Calculated properties

r2SCAN+rVV10 + harmonic transition-state theory on rescaled r2SCAN geometries and vibrations predicts that Iᵢ migration in Mo [Im3̄m] (under 1 bar of I2, as if the solution stayed dilute and no compound formed) (remark: not checked against measurements; the small cell strains the interstitial, raising its energy; the small cell strains the saddle, raising its energy) has a log10 of the permeability in atoms/(m s) (100 °C) of -139.0, a log10 of the permeability in atoms/(m s) (400 °C) of -69.7 and a log10 of the permeability in atoms/(m s) (800 °C) of -37.5.

BEEF-vdW on rev-vdW-DF2 geometries predicts that an ordered monolayer of the alkene C9H10 (Ge-H* + R-CH=CH2 → Ge-CH2CH2R*, R = benzyl) on Ge(100)-(2×1), with one H on each dimer atom (3.13 molecules per nm², 2 per cell) (remark: not checked against measurements) has a reaction energy per molecule (from the uncoated surface and the gas, negative if favourable) of -1.37 eV.